compound & space group & system & method & remark & result \\
\hline
V_O with NH added near the interface of o-Hf$_{0.5}$Zr$_{0.5}$O$_{2}$(100) on a-Al$_{2}$O$_{3}$ & - & d$_{int}$ = 0.0 Å (in a-Al$_{2}$O$_{3}$, from interface #1) & HSE & one site in one model; a metastable level; the passivant doesn't stay bonded at the defect; this method missed its lab check & position of the +2/+1 level above the valence-band top of orthorhombic Hf$_{0.5}$Zr$_{0.5}$O$_{2}$ 2.05 eV; position of the +1/0 level above the valence-band top of orthorhombic Hf$_{0.5}$Zr$_{0.5}$O$_{2}$ 1.89 eV \\
molybdenum monocarbide & P-6m2 & vacancy-mediated Be diffusion, occupying the C lattice site, associated with a missing C atom & optB86b-vdW on r²SCAN geometries & the same calculation in r2SCAN missed its lab check & activation energy for diffusion with a frozen-in vacancy concentration 1.95 eV \\
reaction Ti(N(CH3)2)Cp(NH)* + H* → TiCp(NH)* + HN(CH3)2* on N/Ti-terminated TiN(100) & - & - & optB88-vdW//rev-vdW-DF2 & this method puts whole depositions too far uphill & reaction energy with each species adsorbed separately 0.75 eV \\
a-InGaO (In:Ga = 1:2) & - & O atom (bonded to 1 In and 2 Ga; 3.08 Å from the defect) at an O vacancy holding one H (charge +1; as H on metal; the missing O was bonded to 2 In and 2 Ga; nearest metals Ga at 1.9 Å, In at 2.1 Å, In at 2.3 Å, Ga at 2.5 Å and Ga at 3.7 Å) & LAK on r²SCAN geometries & such values missed their lab check; a learned potential made the glass; the structure isn't a minimum in HSE06 & electric quadrupole coupling constant C_Q of the O-17 nucleus 3.61 MHz \\
tantalum diboride & P6/mmm & Ta-site Ti & r²SCAN & not checked against measurements; the ideal crystal is unstable in this method & Ti impurity formation energy, referenced to bulk Ti and bulk Ta -1.68 eV \\
(CH3)3CNH2 adsorbed on Ir(111) precovered with 7.8 CO per nm² & - & 1.03 nm² cell & rev-vdW-DF2 & the layer rearranges into a higher form than its reference, and a lower one may exist & closest N(ads)–Ir(surf) contact 2.20 angstrom; length of the longest C-C bond within the adsorbed species 1.54 angstrom; C-N bond length of the adsorbed species 1.51 angstrom \\
amorphous Ga-Zn oxide (Ga:Zn = 1:1) & - & O atom (bonded to 3 Ga; 2.92 Å from the defect) at interstitial H (charge -1; as a hydroxyl; nearest metals Zn at 2.4 Å, Ga at 2.5 Å, Ga at 2.6 Å, Zn at 2.6 Å and Ga at 2.9 Å) & HSE06 on r²SCAN geometries & such values missed their lab check; a learned potential made the glass; metals trap two of the electrons & electric quadrupole coupling constant C_Q of the O-17 nucleus 5.60 MHz \\
aluminium nitride & - & Al-site Zn, charge +1, spin 1, about Cs symmetry, nucleus: Al with 4 N at 1.87 to 1.93 Å, 1.93 Å from the atom with the most spin & HSE & - & ²⁷Al quadrupolar coupling constant 6.89 MHz; EFG asymmetry parameter η 0.01; Voronoi spin population of the atom 0.000 electrons; spin-up minus spin-down s occupation in the atom's PAW sphere -0.002 electrons; integrated p spin density inside the atomic PAW sphere -0.002 electrons; d contribution to the site's PAW-sphere spin magnetisation 0.004 electrons \\
6-atom Re cluster on clean TiSi$_{2}$(001) in the C54 structure & - & no chemical reaction with the support & RPBE & the same calculation in r2SCAN+rVV10 missed its lab check; rests on an intact structure that is metastable against reacting with the surface; the thin slab distorts; the surface is metastable, as it has a lower form & heaped or upright form energy, taken relative to the flat-lying form -0.30 eV \\
hydroxylated (101) surface of α-cristobalite SiO$_{2}$, 4.9 OH nm⁻², all single silanols & - & reaction O-Zr(NMe2)3* + O3 → O-Zr(NMe2)2(NMeCH2-OOOH)* (oxidant's insertion; following O-H* + Zr(NMe2)4 → O-Zr(NMe2)3* + HNMe2; the grafted Zr is bonded to one O and one OH of the surface), 1.63 nm² surface cell & HSE06-D3(BJ)//r²SCAN+rVV10 & not checked against measurements; a higher saddle may lie on the way; a lower path may exist; a spin crossing wasn't calculated; an electron probably moves on adsorption; its electronic state is in doubt; one determinant describes ozone poorly; other bonds change too; the starting surface has a lower form; the surface has already gained unpaired spins & E$_{a}$ (relative to the adsorbed state) 1.11 eV \\
a-InGaZnO (In:Ga:Zn = 3:2:1) & - & O atom (bonded to 2 In and 2 Ga; 2.73 Å from the defect) at an O vacancy holding one H (charge -1; as H on metal; the missing O was bonded to 1 In, 1 Ga and 2 Zn; nearest metals Ga at 1.8 Å, Zn at 2.1 Å, In at 2.4 Å, Zn at 2.7 Å and Ga at 3.2 Å) & r²SCAN & such values missed their lab check; a learned potential made the glass; it may ionize in a larger cell; metals trap two of the electrons, and in HSE06 such forms are almost never as stable as charge +1 & electric quadrupole coupling constant C_Q of the O-17 nucleus -3.35 MHz; EFG asymmetry parameter η 0.62 \\
a-InGaO (In:Ga = 2:1) & - & 11 non-hydroxyl O atoms (those within 4 Å of the defect) at interstitial H (charge +1; as a hydroxyl; nearest metals Ga at 2.6 Å, In at 2.7 Å, In at 2.8 Å, In at 2.8 Å and Ga at 3.1 Å) & r²SCAN & not checked against measurements; a learned potential made the glass; without the cell's charged background, about 0.2 eV higher per unit of positive charge & mean O 1s binding energy shift in the initial-state approximation, relative to the same atoms without the defect 0.15 eV \\
Ge(111):H with one H per top Ge & - & etch step (*Ge)2GeI2 + I2(g) → (*Ge)GeI3 + *GeI (I2 breaking the Ge-Ge back bond; once the site has reacted with 1 HI), 1.25 nm² surface cell & r²SCAN+rVV10 & not checked against measurements & adsorption energy of the reactant in the initial state, negative when bound -0.63 eV \\
La_Si in the vicinity of the Si$_{4}$O$_{5}$N$_{2}$/Si(001) interface & - & site with 1 N and 3 O neighbors in amorphous Si$_{4}$O$_{5}$N$_{2}$, 1.5 Å away from interface 2 & TASK & one site in one model; the same calculation in HSE06 missed its lab check & U_eff (q = 0) 0.78 eV \\
the gas-phase oxidative addition Ni(CO)3 + H2S → NiH(SH)(CO)3 & - & - & PBE0-D3(BJ)//ωB97X-D3(BJ) & the same calculation in ωB97M-V missed its lab check on transition metals' reaction enthalpies; a species has a lower, rearranged form & enthalpy change from reactants to products at 298 K 43.8 kJ/mol \\
HfO$_{2}$/GaAs(110) interface with a nearby oxygen vacancy & - & 4.2 Å into the amorphous HfO2 from interface 1, the upper (110) face of GaAs against HfO2, at a site bonded to 4 Hf, Fermi level at the VBM of GaAs, against O2 molecules & r²SCAN & one site in one model; not converged with the cell's size; not checked against measurements & formation energy of the defect with charge q = +1 6.54 eV \\